DFT results

r2SCAN with the gap of HSE06, with independent particles run on SnTa2O6 (P2/c) finished: maximum refractive index over all polarization directions at a wavelength of 532 nm = 2.42